Simulation summary

r²SCAN predicts that an O atom (bonded to 2 In and 1 Zn; 2.40 Å from the defect) at an O vacancy (charge +2; the missing O was bonded to 2 In, 1 Ga and 1 Zn; nearest metals Zn at 1.9 Å, Ga at 2.0 Å, In at 2.4 Å, In at 2.6 Å and Ga at 3.3 Å) in a-InGaZnO (In:Ga:Zn = 2:1:2) (remark: not checked against measurements; a learned potential made the glass; without the cell's charged background, about 0.2 eV higher per unit of positive charge; with the core hole its sign may differ) has an initial-state chemical shift of the O 1s binding energy from its mean in the defect-free film of -0.36 eV and an O 1s binding energy shift without final-state effects, relative to the same atom in the absence of the defect of 0.02 eV.

r²SCAN gives an O atom (bonded to 2 In and 2 Zn; to 1 In, 1 Ga and 2 Zn without the defect; 3.17 Å from the defect) at an O vacancy holding one H (charge -1; as H on metal; the missing O was bonded to 2 In and 1 Zn; nearest metals In at 1.6 Å, In at 1.8 Å, Zn at 2.2 Å, Zn at 2.6 Å and In at 3.4 Å) in low-density a-InGaZnO₄ model with ρ = 5.24 g·cm⁻³ (remark: not checked against measurements; a learned potential made the glass; metals trap two of the electrons, and in HSE06 such forms are almost never as stable as charge +1; without the cell's charged background, about 0.2 eV higher per unit of positive charge; with the core hole its sign may differ) an initial-state chemical shift of the O 1s binding energy from its mean in the defect-free film of 0.06 eV and an O 1s binding energy shift without final-state effects, relative to the same atom in the absence of the defect of 0.33 eV.

r²SCAN gives an O atom (bonded to 1 In and 2 Ga; 2.63 Å from the defect) at an O vacancy holding one H (charge -1; as H on metal; the missing O was bonded to 1 Ga and 2 Zn; nearest metals Zn at 1.6 Å, Zn at 1.9 Å, Ga at 2.0 Å, Zn at 2.9 Å and Ga at 3.3 Å) in a-InGaZnO (In:Ga:Zn = 1:1:2) (remark: not checked against measurements; a learned potential made the glass; it may ionize in a larger cell; metals trap two of the electrons, and in HSE06 such forms are almost never as stable as charge +1; without the cell's charged background, about 0.2 eV higher per unit of positive charge; with the core hole its sign may differ) an initial-state chemical shift of the O 1s binding energy from its mean in the defect-free film of -0.11 eV and an O 1s binding energy shift without final-state effects, relative to the same atom in the absence of the defect of 0.14 eV.

r²SCAN gives an O atom (bonded to 4 In; 2.95 Å from the defect) at interstitial H (charge +1; as a hydroxyl; nearest metals In at 2.7 Å, In at 2.7 Å, In at 2.8 Å, In at 3.2 Å and Ga at 3.4 Å) in a-InGaZnO (In:Ga:Zn = 2:1:1) (remark: not checked against measurements; a learned potential made the glass; without the cell's charged background, about 0.2 eV higher per unit of positive charge; with the core hole its sign may differ) an initial-state chemical shift of the O 1s binding energy from its mean in the defect-free film of 0.34 eV and an O 1s binding energy shift without final-state effects, relative to the same atom in the absence of the defect of 0.19 eV.

r²SCAN predicts that an O atom (bonded to 4 In; 2.37 Å from the defect) at an O vacancy holding two H (charge +2; as one H on metal and a hydroxyl; the missing O was bonded to 2 In and 2 Ga; nearest metals Ga at 2.0 Å, In at 2.2 Å, Ga at 2.2 Å, In at 2.7 Å and Ga at 3.4 Å) in amorphous In-Ga oxide (In:Ga = 3:1) (remark: not checked against measurements; a learned potential made the glass; without the cell's charged background, about 0.2 eV higher per unit of positive charge; with the core hole its sign may differ) has an initial-state chemical shift of the O 1s binding energy from its mean in the defect-free film of 0.09 eV and an O 1s binding energy shift without final-state effects, relative to the same atom in the absence of the defect of 0.15 eV.

r²SCAN gives an O atom (bonded to 2 In, 1 Ga and 1 Zn; to 1 In, 1 Ga and 1 Zn without the defect; 3.35 Å from the defect) at an O vacancy holding one H (charge -1; as H on metal; the missing O was bonded to 2 In, 1 Ga and 1 Zn; nearest metals Ga at 2.1 Å, In at 2.1 Å, Zn at 2.4 Å, In at 2.5 Å and In at 3.6 Å) in a-InGaZnO (In:Ga:Zn = 3:2:1) (remark: not checked against measurements; a learned potential made the glass; metals trap two of the electrons, and in HSE06 such forms are almost never as stable as charge +1; includes a lasting rearrangement of the glass; without the cell's charged background, about 0.2 eV higher per unit of positive charge; with the core hole its sign may differ) an initial-state chemical shift of the O 1s binding energy from its mean in the defect-free film of 0.10 eV and an O 1s binding energy shift without final-state effects, relative to the same atom in the absence of the defect of 0.22 eV.

r²SCAN predicts that an O atom (bonded to 2 In and 1 Zn; to 3 In and 1 Zn without the defect; 2.61 Å from the defect) at an O vacancy holding two H (charge 0; as two H on metals; the missing O was bonded to 2 In and 1 Ga; nearest metals Ga at 1.8 Å, In at 2.1 Å, In at 2.4 Å, Ga at 3.4 Å and Zn at 3.5 Å) in a-InGaZnO (In:Ga:Zn = 3:1:2) (remark: not checked against measurements; a learned potential made the glass; with the core hole its sign may differ) has an initial-state chemical shift of the O 1s binding energy from its mean in the defect-free film of -0.77 eV and an O 1s binding energy shift without final-state effects, relative to the same atom in the absence of the defect of -0.07 eV.

r²SCAN predicts that an O atom (bonded to 1 In and 2 Ga; 1.68 Å from the defect) at interstitial H (charge -1; as a hydroxyl; nearest metals Ga at 2.4 Å, Ga at 2.5 Å, In at 2.6 Å, Ga at 2.7 Å and In at 2.9 Å) in amorphous In-Ga-Zn oxide (In:Ga:Zn = 1:4:1) (remark: not checked against measurements; a learned potential made the glass; metals trap two of the electrons, and in HSE06 such forms are almost never as stable as charge +1; includes a lasting rearrangement of the glass; without the cell's charged background, about 0.2 eV higher per unit of positive charge; with the core hole its sign may differ) has an initial-state chemical shift of the O 1s binding energy from its mean in the defect-free film of 0.17 eV and an O 1s binding energy shift without final-state effects, relative to the same atom in the absence of the defect of -0.06 eV.

r²SCAN predicts that an O atom (neighbours Ga at 1.87 Å (which has 3 O), Ga at 2.00 Å (5 O), Ga at 2.01 Å (5 O), In at 2.42 Å (6 O); 2.38 Å from the defect) at an O vacancy holding one H (charge +1; as H on metal; the missing O was bonded to 3 Ga; nearest metals Ga at 1.7 Å, Ga at 2.0 Å, Ga at 2.2 Å, Ga at 3.5 Å and Ga at 3.5 Å) in amorphous In-Ga-Zn oxide (In:Ga:Zn = 1:3:2) (remark: not checked against measurements; a learned potential made the glass; without the cell's charged background, about 0.2 eV higher per unit of positive charge; with the core hole its sign may differ) has an initial-state chemical shift of the O 1s binding energy from its mean in the defect-free film of 1.17 eV and an O 1s binding energy shift without final-state effects, relative to the same atom in the absence of the defect of 1.00 eV.

r²SCAN predicts that an O atom (bonded to 3 In; to 4 In without the defect; 2.44 Å from the defect) at an O vacancy holding one H (charge -1; as H on metal; the missing O was bonded to 3 In and 1 Ga; nearest metals Ga at 1.4 Å, In at 2.0 Å, In at 2.5 Å, In at 3.6 Å and Ga at 3.9 Å) in a-InGaZnO (In:Ga:Zn = 3:1:1) (remark: not checked against measurements; a learned potential made the glass; metals trap two of the electrons, and in HSE06 such forms are almost never as stable as charge +1; without the cell's charged background, about 0.2 eV higher per unit of positive charge; with the core hole its sign may differ) has an initial-state chemical shift of the O 1s binding energy from its mean in the defect-free film of -0.67 eV and an O 1s binding energy shift without final-state effects, relative to the same atom in the absence of the defect of -0.37 eV.

r²SCAN gives an O atom (bonded to 4 In; 3.67 Å from the defect) at interstitial H (charge +1; as a hydroxyl; nearest metals In at 2.7 Å, In at 2.7 Å, In at 2.9 Å, Ga at 2.9 Å and In at 3.0 Å) in a-InGaO (In:Ga = 1:1) (remark: not checked against measurements; a learned potential made the glass; without the cell's charged background, about 0.2 eV higher per unit of positive charge; with the core hole its sign may differ) an initial-state chemical shift of the O 1s binding energy from its mean in the defect-free film of 0.10 eV and an O 1s binding energy shift without final-state effects, relative to the same atom in the absence of the defect of -0.01 eV.